We ran DFT-PBEsol on Nb2PtPd (I4/mmm, no. 139) and found that its average volume per atom is 15.8 Å3/atom.
We ran optB88-vdW on LaSe2 (Immm, no. 71) and found that its average volume per atom is 29.7 Å3/atom.
We ran DFT-PBEsol on Cd5Zn3Se4Te4 (R3m) and found that its average volume per atom is 28.8 Å3/atom.
When NaCaP (P-62m, no. 189) is calculated with DFT (r2SCAN), the average volume per atom is 22.6 Å3/atom.
When InGa2AlP4 (Pm, no. 6) is calculated with DFT-PBEsol, the average volume per atom is 21.5 Å3/atom.
When ZnTiPt6 (P4/mmm, no. 123) is calculated with SevenNet-0 (machine-learned potential), the average volume per atom is 15.4 Å3/atom.
We ran DFT-PBEsol on Sr6Bi3IBr2 (C2/m, no. 12) (+3% (001) biaxial strain) and found that its average volume per atom is 38.1 Å3/atom.
When Au6LiAg (Cmmm) is calculated with DFT-PBEsol (remark: doubtful: it relaxed to a cell whose proportions differ from the given one's by over 8%), the average volume per atom is 16.5 Å3/atom.